Computed values

Calculations on an isolated pair of neutral Ne and Pb atoms (lowest electronic state found, classical scattering by the repulsive part of the potential, by centre-of-mass energy) with scalar-relativistic LDA (remark: not checked against measurements) yield a transport cross section at 100 eV of 3.74 Å², a transport cross section at 300 eV of 2.27 Å², a transport cross section at 1000 eV of 1.16 Å² and a transport cross section at 3000 eV of 0.571 Å².

Calculations on CF3COOH on trimethylsilylated α-cristobalite SiO2(101) (2.4 OSiMe3 and 2.4 OH per nm²) (coverage 0.61 per nm², reacted: C3H4O2F3 (with CH3 from the surface, on Si)) with HSE06-D3//r2SCAN+rVV10 (remark: not checked against measurements; one of several forms of this termination; other products may be lower) yield a reactive chemisorption energy, gas-phase reference (negative = exothermic) of -1.59 eV.

With PBEsol on HSE06 geometries, we obtain for the N_{i}–Ge_{Si} complex in silicon (charge 0, spin 1/2, about Cs symmetry, nucleus: Si with 1 N at 1.76 Å, 2 Si at 2.33 Å and 1 Ge at 2.49 Å, 3.0 Å from the atom with the most spin) (remark: the isotropic part lacks core polarization) a ²⁹Si Fermi contact term of -56.8 MHz and an anisotropic HF interaction constant b for ²⁹Si (defined by A∥ = a + 2b) of -1.25 MHz.

With r2SCAN+rVV10, we obtain for a gain peak (mostly the bend of CH bonded to two C and Hf) in the infrared difference spectrum (after less before, reacting groups only, field normal to the surface, 20 cm-1 line width) of the step N-H* + Hf(MeCp)2Me(OMe) → N-Hf(MeCp)2(OMe)* + CH4 on (0001) surface of β-Si3N4 bearing 6.0 NH2 and 6.0 NH per square nanometer (1.5 nm² cell) (remark: such values missed their lab check in r2SCAN+rVV10; the product may have lower forms) a harm. freq. of 1052 cm⁻¹.

Calculations on LaScO3 perovskite ((001) film at +3% biaxial strain, space group P21/m) with DD-PBE0 on r2SCAN+rVV10 geometries (remark: not checked against measurements) yield a computed energy gap of 6.0 eV.

With optB88-vdW//r2SCAN+rVV10, we obtain for MoO2Br2 adsorbed on bare TiSi2 (C54) (001) (1.57 nm² cell) (remark: not checked against measurements; includes a rearrangement of the surface; the slab has a lower form) an E_ads of the molecule (negative = bound) of -5.49 eV.

With transition-state theory on optB88-vdW//r2SCAN+rVV10, we obtain for the reaction [CH3O3S]* + Ru(EtCp)2 → EtCp* + [CH3O3S]Ru(EtCp)* (Ru(EtCp)2 = bis(ethylcyclopentadienyl)ruthenium) at a full inhibitor layer of methanesulfonic acid (bound by MeSO3H → CH3SO3* + ½ H2; 5.7 per nm²), less one molecule per cell, on bare Ru(0001) (1.57 nm² cell, gas at 10 Pa) (remark: not checked against measurements; from a constrained structure, not a true saddle; with estimated vibrations) a log k (base 10, k in s⁻¹) for the surface reaction from the adsorbed state at 250 °C of -51.7.

Calculations on C2H3F⁺ formation from gas-phase CHF2CH2 (e⁻ + CHF2CH2 → C2H3F⁺ + F + 2e⁻) (parent molecule: 2,2-difluoroethyl radical) with r2SCAN-D4//ωB97X-D3(BJ) (remark: not checked against measurements) yield a thermochemical onset at 0 K of 12.50 eV.